We ran PBEsol ΔSCF on r²SCAN+rVV10 geometries on a surface Ru atom (bonded to O and 9 Ru, and to Mo of the adsorbate; 1.2 Å below the adsorbate-free surface's top heavy atom) beside intact adsorbed Mo(NMe2)4 on Ru(0001)-p(2×2)-O (θ = 1/4, hcp sites) (adsorbate coverage of 0.99 per nm²) (remark: its lab check passed, but had no case like this; partly dissociated, with a bond stretched by over 18%) and found that its core-level Ru 3d5/2 binding energy (from the Fermi level, calibrated to one measured line) is 280.13 eV and its core-level Ru 3d5/2 binding-energy shift (relative to the substrate's own line) is 0.13 eV.
When a surface Ru atom (bonded to 6 Al and 4 Ru, and to Cl of the adsorbate; 0.1 Å above the adsorbate-free surface's top heavy atom; one of 2 alike) beside intact adsorbed SiCl4 on clean RuAl(110) surface (adsorbate coverage of 1.00 per nm²) is calculated with r²SCAN ΔSCF on r²SCAN+rVV10 geometries (remark: its lab check passed, but had no case like this; its calibration, in a metal, may not carry over; at best metastable, as a reacted form is lower), the core-level Ru 3d5/2 binding energy (from the Fermi level, calibrated to one measured line) is 278.66 eV.